Ni3Mo2O8(TeO3) [C2/m] was studied in r2SCAN, where its average O 1s screening shift equals 1.13 eV.